{"formula": "HF(aq) with H₃O⁺(aq) cleaving the Si-Si bond of SiH(OH)-Si on an edge of a ten-atom silicon cluster capped with H modelling a (100) surface", "case": "associative mechanism, 3 additional explicit waters, preformed etchant complex at 1 mol/L", "xc": "B3LYP-D4/C-PCM", "remark": "this method missed its lab check", "free energy difference at 25 °C between the two points that fix the ωB97M-V barrier (upper minus lower) [kJ mol⁻¹]": 117.1}
{"formula": "aqueous In(OH)₂(H₂O)-NHIn(OH)₂(H₂O) + OH⁻ reaction (In–N cleavage, InN cluster model)", "case": "3 additional explicit water molecules, 1 M etchant, hydrolysis", "xc": "B3LYP-D4/C-PCM", "remark": "this method missed its lab check; the metal has fewer neighbors than in many solids, so may react far more easily than its film; the metal may hold too few waters; ωB97M-V's barriers on metals are below measured ones; forms with a further bridge, which can be much lower, were left out", "free energy difference at 25 °C between the two points that fix the ωB97M-V barrier (upper minus lower) [kJ mol⁻¹]": 63.5}
{"formula": "the aqueous cleavage of the Si-N bond of Si(NH2)2-NH in the ring Si(NH2)2NH(SiH2NH)3 (a cluster model of silicon nitride) by water (helped by H3PO4)", "case": "3 further explicit waters, etchant at 1 mol/L, associative path", "xc": "B3LYP-D4/C-PCM", "remark": "this method missed its lab check; probably overstates the barrier, as another protonated group would leave first; another path, with a much lower barrier, may be taken instead; ωB97M-V's Si-N barriers are far below those from measured etch rates", "free energy difference at 25 °C between the two points that fix the ωB97M-V barrier (upper minus lower) [kJ mol⁻¹]": 70.4}
{"formula": "aqueous cleavage of the Si-Si bond of Si(OH)-Si at a corner of a ten-atom cage cut from silicon and capped with H, as on a (111) face (a cluster model of silicon) by water (helped by H3PO4)", "case": "1 M etchant, 3 more waters treated explicitly, associative channel", "xc": "B3LYP-D4/C-PCM", "remark": "this method missed its lab check", "free energy difference at 25 °C between the two points that fix the ωB97M-V barrier (upper minus lower) [kJ mol⁻¹]": 110.4}
{"formula": "the aqueous cleavage of the Si-N bond of Si(OSiH3)(NH2)2-NHSiH3 (a cluster model of silicon oxynitride) by water (helped by NH3)", "case": "3 further explicit waters, etchant at 1 mol/L, associative path", "xc": "B3LYP-D4/C-PCM", "remark": "this method missed its lab check; probably overstates the barrier, as another protonated group would leave first; ωB97M-V's Si-N barriers are far below those from measured etch rates", "free energy difference at 25 °C between the two points that fix the ωB97M-V barrier (upper minus lower) [kJ mol⁻¹]": 51.0}
{"formula": "the aqueous cleavage of the In-O bond of In(OH)2(H2O)-OSi(OH)3 (a cluster model of a silicate of In) by HF2⁻", "case": "3 further explicit waters, etchant at 1 mol/L, a path on which the metal first binds the new group", "xc": "B3LYP-D4/C-PCM", "remark": "this method missed its lab check; the metal has fewer neighbors than in many solids, so may react far more easily than its film; the metal may hold too few waters; ωB97M-V's barriers on metals are below measured ones; forms with a further bridge, which can be much lower, were left out", "free energy difference at 25 °C between the two points that fix the ωB97M-V barrier (upper minus lower) [kJ mol⁻¹]": 29.1}
{"formula": "the aqueous cleavage of the Si-Si bond of SiH(OH)2-SiH3 (a cluster model of silicon) by HF with H3O⁺", "case": "3 further explicit waters, etchant at 1 mol/L, its parts already together, associative path", "xc": "B3LYP-D4/C-PCM", "remark": "this method missed its lab check", "free energy difference at 25 °C between the two points that fix the ωB97M-V barrier (upper minus lower) [kJ mol⁻¹]": 112.2}
{"formula": "aqueous Ti(OH)₂F-OTi(OH)₃ + OH⁻ reaction (Ti–O cleavage, TiO₂ cluster model)", "case": "3 additional explicit water molecules, 1 M etchant, hydrolysis", "xc": "B3LYP-D4/C-PCM", "remark": "this method missed its lab check; the metal has fewer neighbors than in many solids, so may react far more easily than its film; the metal may hold too few waters; ωB97M-V's barriers on metals are below measured ones; forms with a further bridge, which can be much lower, were left out", "free energy difference at 25 °C between the two points that fix the ωB97M-V barrier (upper minus lower) [kJ mol⁻¹]": 31.4}